Calculations on ordered LiMg0.25Hg0.75(112) (Immm) with r2SCAN yield a surface formation energy of 0.7 J/m2.
Calculations on Ta2NiAs (P21/m) with r2SCAN, for the best-conducting or the mean polarisation (remark: above a zero of ε1 at 0.85 eV that is too damped to count) yield a first plasmon energy Ep (best-conducting or mean polarisation) of 21.30 eV.